Q: What does DFT (LDA) give for Sn substituting for Al in Sr3NiAl3Ge2 in P-62m (5.56% Sn)?
A: The electronic density of states near the Fermi level (within about 0.4 eV) is 0.443 states/eV per atom.

Q: What does r2SCAN+rVV10 give for the Ni_{Pt} defect in AgPt₄La in F-43m, cubic (substitution level 1/16)?
A: The ΔE_sub is 0.73 eV.

Q: What does PET-OMAD-S (machine-learned potential) give for a neutral Zn-on-Ag antisite (next to 12 Ag, 1 Ca and 1 Zn) in CaAg11Zn in P-1 (26-atom cell, from the pure elements)?
A: The defect formation energy is -0.06 eV.

Task: estimate the DFT (LDA) result for the (100) face of AgYSi in Pnma, orthorhombic (thickness t = 14.1 Å).
Answer: E_vac − EF 2.69 eV

Q: What does DFT-HSE06 give for Tl3OAt in P63/mmc?
A: The computed band gap is 1.78 eV.

Q: What does r2SCAN+SOC give for the Si_{C} defect (site 3 of 3) in Y₄C₅ in Pbam, orthorhombic (substitution level 1/20)?
A: The electronic density of states near the Fermi level (within about 0.4 eV) is 0.301 states/eV per atom.

Task: estimate the DFT-HSE06 result for the neutral Va_{V} defect (3-fold site) in V₃NbTa₂N₆ in P-6, hexagonal (36-atom supercell, referenced to the pure elements) (remark: doubtful: it includes the strain energy of another functional's geometry).
Answer: defect formation energy 4.86 eV

Q: What does HSE12 give for the (110) surface of Zr3RuO in Cmcm (6.3 Å film)?
A: The E_vac − EF is 3.01 eV.

Q: What does HISS give for the In_{Zn} defect in GaZnAg in I4mm, tetragonal (substitution level 1/9)?
A: The electronic density of states near the Fermi level (within about 0.4 eV) is 0.206 states/eV per atom.

Q: What does r2SCAN+SOC give for the S_{Se} defect (site 2 of 2) in Y₆Ge₂SbSe₃ in P-1, triclinic (substitution level 1/12)?
A: The electronic density of states near the Fermi level (within about 0.4 eV) is 0.212 states/eV per atom.

Q: What does DFT-r2SCAN give for the Au_{Mg} defect (site 2 of 2) in HgMgS₂ in Cm, monoclinic (substitution level 1/8)?
A: The ΔE_sub is 4.27 eV.

Q: What does DFT-r2SCAN give for the (001) face of scheelite-type UGeO₄ (thickness t = 11.0 Å)?
A: The maximum local spin moment is 2.004 μ_B.

Task: estimate the rev-vdW-DF2 result for the (11-20) face of NiIrSi₄ in R-3m, rhombohedral (thickness t = 5.9 Å).
Answer: electronic density of states near the Fermi level (within about 0.2 eV) 0.507 states/eV per atom

Q: What does DFT-r2SCAN give for VAu6Ag in P4/mmm?
A: The a-axis length is 4.110 Å and the c-axis length is 8.185 Å.

Q: What does DFT-r2SCAN give for Pd₅NbMg₄ in P4/mmm, tetragonal?
A: The a-axis length is 2.982 Å and the c-axis length is 17.68 Å.

Q: What does DFT-r2SCAN give for the neutral Zn_{As} defect (7-fold site) in Zn₂CaSrAs₃ in P-1, triclinic (28-atom supercell, referenced to the pure elements)?
A: The defect formation energy is 2.68 eV.